First-principles data

formula & symmetry & system & theory & remark & result & lab value \\
\hline
Ca2La2Ru & P4/mmm, tetragonal & neutral C at an interstitial site (C_i), pure-element reservoirs, 30-atom supercell & r²SCAN & - & defect formation enthalpy ΔH_f -0.5 eV & - \\
SbAt3 & R-3, rhombohedral & ultrathin sheet, layer count 3 & rVV10 & - & electron affinity χ 4.3 eV & - \\
PdZrSb2 & P4/nmm & (100) surface, 8.5 Å film & HSE & doubtful: it includes the strain energy of another functional's geometry & surface energy 1.1 J m⁻² & - \\
RuIn3 & Pnma & - & HSE & - & mean density of states in a window of roughly ±0.4 eV centred on E_F 0.269 states/eV per atom & - \\
BaFeCoP2 & I-4m2, tetragonal & (1 0 0) surface plane, t_film = 5.6 Å & GGA-PBEsol & - & mean density of states in a window of roughly ±0.2 eV centred on E_F 0.882 states/eV per atom; spin polarization near E_F -20.02 %; highest spin moment of any atom 1.536 μ_B & - \\
Cu3Zn & P63/mmc, hexagonal & (10-10) surface plane, t_film = 8.8 Å & GGA-PBEsol & - & work function Φ 4.7 eV & - \\
CuBi & Pmma & sheet, 2 layers & r²SCAN+D4+SOC & - & cleavage energy 0.4 J m⁻² & - \\
Zr3Ir2RhGa3 & P-62m, hexagonal & (10-10) surface plane, t_film = 18.6 Å & r²SCAN & - & work function Φ 4.1 eV & - \\
Mg3Sc3Pd2Au & P-62m, hexagonal & (10-10) surface plane, t_film = 18.7 Å & HSE & - & mean density of states in a window of roughly ±0.2 eV centred on E_F 0.641 states/eV per atom & - \\
K4Cu2SbBi & Amm2, orthorhombic & Zn atom occupying a Cu lattice site (Zn_Cu), substitution level 1/8 & GGA-PBEsol & - & calculated maximum bandgap in the neighbourhood of the Fermi energy 0.404 eV; calculated ε(lowest unoccupied) − ε(highest occupied) 0.000 eV & - \\
V3Mo4 & R-3, rhombohedral & W atom occupying a Mo lattice site (W_Mo) (next to 2 Mo and 6 V), substitution level 1/16 & r²SCAN+SOC & - & mean density of states in a window of roughly ±0.4 eV centred on E_F 0.719 states/eV per atom & - \\
BaScV2O8 & P-3m1, trigonal & neutral interstitial Ba (Ba_i), pure-element reservoirs, 36-atom supercell & BLYP & doubtful: it includes the strain energy of another functional's geometry & defect formation enthalpy ΔH_f -8.5 eV & - \\
MgZnO2 & P2/m, monoclinic & neutral vacant O site (Va_O) (next to 5 Mg and 1 Zn), pure-element reservoirs, 32-atom supercell & GGA-PBEsol & - & defect formation enthalpy ΔH_f 5.9 eV & - \\
Ca5Sn2Sb & I4/mcm, tetragonal & neutral Sn on the Ca site (Sn_Ca) (9-fold site), pure-element reservoirs, 32-atom supercell & SevenNet-0 (machine-learned potential) & - & defect formation enthalpy ΔH_f 0.7 eV & - \\
Cu2ZnI4 & I-42m & neutral Cu interstitial, 35-atom cell, from the pure elements & r²SCAN+D3(BJ)-ATM & - & defect formation enthalpy ΔH_f 2.2 eV & - \\
V2Sn2S5Se3 & Cm, monoclinic & ultrathin sheet, 1-layer & rVV10 & - & cleavage energy 0.4 J m⁻² & - \\
Gd2Pd4Si3Ge & Amm2, orthorhombic & - & HISS & - & calculated bandgap energy 0.0 eV & - \\
SnGe2Se6 & C2/c & - & PET-MAD-S 1.6+D3(BJ) (machine-learned potential) & - & modulus of rigidity (Hill average) 13.69 GPa; VRH-averaged elastic modulus E 34.26 GPa; ν_VRH 0.251; polycrystalline longitudinal sound velocity 2.908 km/s; aggregate shear-wave velocity V_S 1.677 km/s; Debye temperature from elastic constants 182.6 K & - \\
Ag3AsSe4 & P-43m, cubic & - & HSE & - & mean density of states in a window of roughly ±0.4 eV centred on E_F 0.206 states/eV per atom & - \\
HfTi4N4 & I4/m & Bi substituting for Ti, 1 in 16 & HSE & - & mean density of states in a window of roughly ±0.4 eV centred on E_F 0.329 states/eV per atom & - \\
Li2MgCl4 & Cmmm & Sb substituting for Mg, 1 in 4 & GGA-PBEsol & - & substitution energy E_sub 5.3 eV & - \\
Si (silicon) & P21/m, monoclinic & (0 1 0) surface plane, H-terminated 3.8 Å slab & HSE & - & calculated min. direct gap 3.760 eV; surface energy referenced to the bulk and molecular H2 0.059 J m⁻² & bulk Si (Fd-3m): smallest direct gap 3.38 eV (298 K, approximate, transition at zone centre, electromodulation reflectance) \\
BaCa2Mg2In2 & R-3m & Pb substituting for In, 1 in 8 & GGA-PBEsol & - & mean density of states in a window of roughly ±0.4 eV centred on E_F 0.591 states/eV per atom & - \\
NbTi2Mo2S10 & Cm & sheet, 1 layer & HSE06+D3(BJ) & - & mean density of states in a window of roughly ±0.2 eV centred on E_F 0.328 states/eV per atom & - \\
CdGa2Se2Te2 & P1, triclinic & - & HSE & - & formation energy per atom -0.6 eV/atom & - \\
Pd12InSb3 & P4/mmm, tetragonal & neutral In on the Pd site (In_Pd) (site 3 of 5), 32-atom supercell & r²SCAN & - & mean radial displacement of the defect's first coordination shell (positive outward) 0.009 Å; maximum atomic displacement in the host lattice 0.052 Å & - \\
V3SeS3 & Cm, monoclinic & - & MS-PBEl & doubtful: it includes the strain energy of another functional's geometry & enthalpy of mixing ΔH_mix from the C2/m end members V3Se4 and V3S4 -38.65 meV atom⁻¹ & - \\
Ti2InN & R-3m & (11-20) surface, 4.6 Å film & GGA-PBEsol & - & surface energy 1.9 J m⁻² & - \\
Mg6ZnGa & Amm2, orthorhombic & neutral vacant Zn site (Va_Zn), 32-atom supercell & AM05 & - & mean density of states in a window of roughly ±0.4 eV centred on E_F 0.383 states/eV per atom & - \\
Hf5ZrAlAs2 & Amm2 & - & LDA & - & mean density of states in a window of roughly ±0.4 eV centred on E_F 0.425 states/eV per atom & - \\
Mg2CdHgSe4 & I-42m, tetragonal & Sb atom occupying a Mg lattice site (Sb_Mg), x_Sb = 12.5% & HSE & - & calculated maximum bandgap in the neighbourhood of the Fermi energy 0.889 eV; calculated ε(lowest unoccupied) − ε(highest occupied) 0.000 eV & - \\
chalcopyrite MgSiAs2 & I-42d & V substituting for Mg, 1 in 10 & HSE & - & total spin magnetic moment of the cell 3 μ_B; highest spin moment of any atom 2.544 μ_B & - \\